First-principles data

r²SCAN run on CaZn3F8 (Cm) finished: bulk over shear modulus = 2.88, longitudinal sound speed = 5.35 km/s, transverse sound speed = 2.61 km/s, mean sound speed = 2.93 km/s, Debye temperature = 370 K, minimum lattice thermal conductivity = 1.1 W/(m K)